DFT results

With the learned potential PET-MAD (on structures that it relaxed and DFT didn't), we obtain for Ni₃InH (P6₃/mmc) (ion: H, by: vacancy) a vacancy-mediated H migration barrier (MLIP) of 0.30 eV and a 3D percolation barrier for hydrogen vacancy hopping, computed with a machine-learning force field (MLFF) of 0.90 eV.